Computed values

With ωB97M-V//r2SCAN+rVV10, we obtain for bis(tert-butylimido)bis(dimethylamido)molybdenum adsorbed on hydroxylated monoclinic ZrO2(-111), with 4.5 bridging OH per nm² (1.33 nm² cell) (remark: not checked against measurements; includes a rearrangement of the surface) a molecular E_ads, negative for exothermic adsorption of -2.48 eV.
Calculations on an antiparallel bilayer of boron phosphide on MoS2 in AbA Ac stacking (bottom-up stacking notation, uppercase anions, strained into a commensurate 1×1 cell) with r2SCAN+rVV10 (remark: not checked against measurements) yield an energy relative to AbA Ba stacking of 25.59 meV per unit cell, a vertical distance between the nearest atomic planes of adjacent layers of 3.747 Å and a potential step (top vacuum minus bottom vacuum) of 124.7 mV.
With r2SCAN+rVV10, we obtain for wurtzite Al₀.₆₇Sc₀.₃₃N in which Be replaces 6.25% of the cations and 2.08% of the N sites are left vacant for charge compensation (fully relaxed, single Al₂₉Sc₁₆Be₃N₄₇ SQS) an average Bader charge of Al of 2.49 e, an average Bader charge of Sc of 1.88 e, an average Bader charge of Be of 1.72 e and an average Bader charge of N of -2.29 e.
Calculations on an O atom (bonded to 3 In and 1 Zn; 2.79 Å from the defect) at an O vacancy holding one H (charge +1; as H on metal; the missing O was bonded to 3 In and 1 Zn; nearest metals In at 2.1 Å, In at 2.2 Å, Zn at 2.4 Å, In at 2.8 Å and In at 3.4 Å) in amorphous In-Ga-Zn-O (In:Ga:Zn = 10:1:1) with r2SCAN meta-GGA (remark: not checked against measurements; a learned potential made the glass; without the cell's charged background, about 0.2 eV higher per unit of positive charge; with the core hole its sign may differ) yield an initial-state ΔBE(O 1s) vs. the O mean in the defect-free film of 0.02 eV and an initial-state chemical shift of the O 1s XPS binding energy from the same atom's defect-free value of 0.30 eV.
With HSE06 hybrid DFT, we obtain for Ni interstitial migration in Si (elemental silicon) (path: the lowest for long-range travel, charge 0) a diffusion energy barrier of 0.14 eV.
Calculations on the surface reaction SiF_ads + H_ads → HF_ads + Si_ads on Ir(111) with r2SCAN+rVV10//rev-vdW-DF2 (remark: not checked against measurements) yield a reaction energy with each species adsorbed separately of 2.34 eV.
With HSE06 hybrid DFT, we obtain for F_O in amorphous In-Ga-Zn-O (In:Ga:Zn = 5:1:3) (for E_F at the conduction band minimum and ½F₂ and ½O₂ reservoirs, at the oxygen site formerly bound to zinc at 1.90 and 2.10 Å and indium at 2.11 and 2.15 Å) (remark: a learned potential made the glass; not checked against measurements; one site in one model) a charged-state formation energy (q = +1) of -1.23 eV and a charged-state formation energy (q = -1) of 1.56 eV.
Calculations on the reaction Ni(acac)* + H* → Ni* + Hacac* on Si-terminated NiSi2(111) (Hacac: acetylacetone (enol), acac: acetylacetonate) with r2SCAN+rVV10//rev-vdW-DF2 (remark: the same calculation in rev-vdW-DF2 missed its lab check; the barrier may be far too high, as the path may not begin at the reactant's lowest pose; only an estimate, as no saddle converged) yield an activation barrier from reactants adsorbed at infinite separation of 1.79 eV.
Calculations on gaseous Cu(CO)2⁻ (triplet, anion of: dicarbonylcopper) with ωB97X-D3(BJ) yield a Cu partial atomic charge (Hirshfeld) of 0.02 e, a stockholder (Hirshfeld) charge on each carbon monoxide ligand of -0.51 e, an unpaired spin population on copper from Hirshfeld analysis of 0.53 and a Hirshfeld α − β electron population per carbonyl ligand of 0.73.
With r2SCAN on HSE06 geometries, we obtain for substitutional Cu on the Hf site (Cu_Hf) in m-hafnium(IV) oxide (charge +1, spin 1, about C1 symmetry, nucleus: O with 2 Hf at 2.06 to 2.09 Å and 1 O at 2.30 Å, 2.71 Å from the atom with the most spin) (remark: a lower, rearranged state exists; the ground state is unsure; in a test radical the isotropic part was over 25% off the all-electron value) a ¹⁷O isotropic hyperfine coupling constant of -43.9 MHz and an anisotropic part b of the ¹⁷O hyperfine interaction (A∥ = a_iso + 2b) of -54.2 MHz.
With LAK on r2SCAN geometries, we obtain for an In atom (bonded to 5 O at 2.06 to 2.28 Å) (the higher in coupling of 2 such) in amorphous-phase In₂O₃ (quenched, defect-free, sample ID 4) (remark: such values missed their lab check, which had only other elements; a learned potential made the glass) an indium-115 quadrupolar coupling C_Q of 269 MHz.
Calculations on one Fe atom on unsupported monolayer h-BN with a hole formed by removing one N and its three neighbours, its 6 rim atoms replaced with O with RPBE on r2SCAN+rVV10 geometries (remark: not checked against measurements) yield a through-sheet diffusion barrier from where the atom lands of 0.88 eV.
With optB88-vdW//rev-vdW-DF2, we obtain for cyclo[C(CH(CH₃)₂)CH(O)CHC(CH₃)CHCH]_ad + O_ad → cyclo[C(CH(CH₃)₂)CH(O)CHC(CH₂)CHCH]_ad + OH_ad on the (0001) surface of Ru (remark: not checked against measurements) a reaction energy with each species adsorbed separately of 0.12 eV.
Calculations on substitutional F on the O site (F_O) in ZrSiO₄ (zirconium(IV) silicate) in I4₁/amd, no. 141 (dopant-favourable growth limit, (Δμ_F, Δμ_O) = (-4.46, -4.53) eV with respect to the elements) with r2SCAN with HSE06 band edges + a polaron self-interaction correction (remark: not checked against measurements) yield a formation energy at the VBM for charge state 0 of 1.97 eV.
Calculations on Si3Ge (P-4m2) with C on 2.08% of the Ge sites (2.5×10²⁰ cm⁻³) (ordered alloy, periodic array of neutral dopants, at the undoped r2SCAN lattice, no spin-orbit coupling) with TASK on r2SCAN geometries (remark: not checked against measurements) yield a valence-band shift ΔE_v relative to the undoped crystal, aligned at the host cores of -0.005 eV, a spectral weight P_Km(k) of the valence band edge state of 98 %, a C contribution to the valence band maximum of 0.4 %, a doping-induced conduction band edge shift (aligned at the host cores) of 0.001 eV, a Bloch character retained by the conduction band edge of 98 % and a C contribution to the conduction band minimum of 0.6 %.
Calculations on a polar o-phase (Pca21) Hf₀.₅Zr₀.₅O₂ (111) film with 6 layers of metal ions and vacuum on both sides (polar c axis, alternating Hf and Zr planes, 1×2 supercell, 2 OH⁻ adsorbed on the positive surface and 2 H⁺ on the negative surface per 91 Å² cell) with r2SCAN+rVV10 (remark: not checked against measurements) yield a Δd_1,2/d_bulk (cation layers counted from the positive-polarization face) of 0.4 %, a Δd_2,3/d_bulk (cation layers counted from the positive-polarization face) of -0.2 %, a Δd_3,4/d_bulk (cation layers counted from the positive-polarization face) of -0.1 %, a Δd_4,5/d_bulk (cation layers counted from the positive-polarization face) of 0.1 % and a Δd_5,6/d_bulk (cation layers counted from the positive-polarization face) of -0.4 %.